DFT results

At the LDA level, trigonal Al7Rh3TaW (space group P312, no. 149) (remark: doubtful: it includes the strain energy of another functional's geometry) shows a heat of formation of -0.34 eV per atom.
According to PBE+U, BaFe2Mn2O8 (space group R-3) has a heat of formation of -1.96 eV per atom.